Computed values

Task: estimate the PBEsol against the same mixture result for tetragonal ordered Ga₀.₅Al₀.₅Cl₂ (I4₁/a) (compare: mixture).
Answer: formation energy with respect to competing phases (PBEsol) 48 meV atom⁻¹

Task: estimate the PBEsol against the same mixture result for orthorhombic TiNiB (Cmcm) (compare: mixture).
Answer: formation energy with respect to competing phases (PBEsol) 69 meV atom⁻¹